Simulation summary

We ran r2SCAN on La4Ge2N in Cmce and found that its Im ε_inter at ħω = 3 eV is 12 and its Im ε_inter at ħω = 5 eV is 7.4.
When Sc₆Ag₅In in Cmmm is calculated with r2SCAN, the Im ε_inter at ħω = 3 eV is 8.0 and the Im ε_inter at ħω = 5 eV is 7.8.